Simulation summary

| Crystal | Symmetry | Functional | E_f [eV atom⁻¹] | experiment |
|---|---|---|---|---|
| monoclinic Si₃O₇H₂ | C2/c | r2SCAN+rVV10 | -2.5 | - |
| monoclinic NaOH·3H₂O | Cm | r2SCAN+rVV10 | -1.2 | - |
| tetragonal WNaPN₄ | I-4 | PBE | -0.4 | - |
| rhombohedral GaInIr₃S₂ | R-3m | r²SCAN | -0.3 | - |
| monoclinic Cu₂AgNa₃O₆ | C2/m | r2SCAN+rVV10 | -1.1 | - |
| rhombohedral Fe₂Ni₃GeO₈ | R3m | r2SCAN+U | -1.6 | - |
| LiBaMnSb2 | I-4m2 | r²SCAN | -0.8 | - |
| TlFeO2 | Ima2 | r2SCAN+U+rVV10 | -1.3 | - |
| tetragonal Rh₂Mn₂N | I4/mmm | PBE | -0.1 | - |
| hexagonal Ga₃Ir₂Y | P6/mmm | r²SCAN | -0.7 | - |
| monoclinic TaHf₂BiO₈ | P2 | r²SCAN | -3.1 | - |
| CsMoBr3 | C2/c | r2SCAN+U+rVV10 | -1.3 | - |
| tetragonal GaFe₂Mn₃ | I4₁md | r²SCAN | -0.1 | - |
| tetragonal WO₃ | P4/nmm | r²SCAN | -2.3 | WO3 (P21/c): formation enthalpy = -201.45 kcal/mol (298 K, yellow form) |
| tetragonal MnNiTl₂Cl₆ | P4/mmm | r2SCAN+U | -1.3 | - |
| CsCdSb | Cmcm | r2SCAN+rVV10 | -0.5 | - |